First-principles data

bixbyite In2O3 (Ia-3), N on O's site, charge +3, spin 1, about C1 symmetry, nucleus: In with 5 O at 2.09 to 2.19 Å, 2.62 Å from the atom with the most spin; PBEsol on HSE06 geometries; quadrupole coupling eQVzz/h of ¹¹⁵In: 277 MHz; net spin on the atom (in its Voronoi cell): 0.015 electrons
InGaZnO4 (P2/m), N on O's site next to Zn on Ga's site, Ga and Zn ordered in rows, charge +1, spin 1/2, on the O site with 2 Ga and 2 Zn at a mean 1.99 Å, about Cs symmetry, nucleus: In with 6 O at 2.11 to 2.21 Å, 2.97 Å from the atom with the most spin; HSE06 hybrid DFT (remark: this charge is never the stable one); quadrupole coupling eQVzz/h of ¹¹⁵In: 137 MHz; field-gradient asymmetry η: 0.26; net spin on the atom (in its Voronoi cell): -0.001 electrons; net s spin on the atom (in its PAW sphere): -0.002 electrons; net p spin on the atom (in its PAW sphere): -0.002 electrons
monoclinic HfO2 (P2_1/c, #14), complex of a missing O atom and substitutional In on the Hf site, charge -2, spin 1/2, on the O site with 3 Hf at a mean 2.08 Å, about C1 symmetry, nucleus: In with 3 O at 2.17 to 2.36 Å, part of the defect, 3.06 Å from the atom with the most spin; PBEsol on HSE06 geometries (remark: the sign means little, as η is near 1); quadrupole coupling eQVzz/h of ¹¹⁵In: 205 MHz
α-Al2O3 (R-3c, #167), substitutional In on the Al site, charge -1, spin 1/2, about C3 symmetry, nucleus: In with 6 O at 2.10 to 2.34 Å, part of the defect and with the most spin; DD-PBE0 on HSE06 geometries (remark: this charge is never the stable one); quadrupole coupling eQVzz/h of ¹¹⁵In: 147 MHz; net spin on the atom (in its Voronoi cell): 0.413 electrons